Simulation summary

NaMgIrH$_6$ (space group F$\bar{4}$3m), Mn-on-Ir substitution, substituted fraction x = 1/4 by r2SCAN meta-GGA → net spin moment of the cell 2 μB, largest spin moment on one atom 2.099 μB
ordered Cd$_{0.875}$Zn$_{0.125}$S$_{0.25}$Se$_{0.75}$ (space group Pm), As-on-S substitution (next to 3 Cd and 1 Zn), substituted fraction x = 1/4 by r2SCAN meta-GGA (remark: doubtful) → net spin moment of the cell 0.337 μB, largest spin moment on one atom 0.108 μB
Ba$_5$Co$_5$O$_{14}$ (space group P$\bar{3}$m1), S-on-O substitution (site 1 of 3), substituted fraction x = 1/14 by mBEEF → net spin moment of the cell 11 μB, largest spin moment on one atom 2.939 μB
CsLi$_2$BaBr$_5$ (space group P4/mmm), La-on-Ba substitution, substituted fraction x = 1/4 by r2SCAN meta-GGA → net spin moment of the cell 1 μB, largest spin moment on one atom 0.524 μB
CsNaSe (space group P4/nmm), neutral interstitial H atom, cell size N$_{atoms}$ = 24 by LAK → net spin moment of the cell 1 μB, largest spin moment on one atom 0.220 μB
TiMo$_2$TaS$_8$ (space group P$\bar{6}$m2), Re-on-Mo substitution, substituted fraction x = 1/6 by r2SCAN+rVV10 (remark: doubtful) → net spin moment of the cell 0.768 μB
Ca2MnO4 (space group Cmce), neutral Mn vacancy, 28-atom cell by GGA-PBEsol (remark: not the ground state) → net spin moment of the cell 5 μB, largest spin moment on one atom 2.079 μB
CaNi$_2$RuO$_6$ (space group R3), Al-on-Ru substitution, substituted fraction x = 1/4 by r2SCAN meta-GGA → net spin moment of the cell 19 μB, largest spin moment on one atom 1.701 μB
In$_5$Al$_2$PAs$_6$ (space group Imm2), neutral As self-interstitial, cell size N$_{atoms}$ = 28 by HSE06 hybrid DFT (remark: doubtful) → net spin moment of the cell 0.500 μB, largest spin moment on one atom 0.141 μB
chalcopyrite MgSiP2 (space group I-42d), Pd substituting for Si, 1 in 16 by r2SCAN+rVV10 → net spin moment of the cell 2 μB, largest spin moment on one atom 0.373 μB
Ga5Al2P4As3 (space group R3m), Ge substituting for Al (next to 1 As and 3 P), 1 in 6 by DFT-LDA (remark: doubtful) → net spin moment of the cell 0.162 μB, largest spin moment on one atom 0.024 μB
wolframite-type ScTaO$_4$, Pt-on-Sc substitution, x_Pt = 12.5% by r2SCAN meta-GGA → net spin moment of the cell 1 μB, largest spin moment on one atom 0.566 μB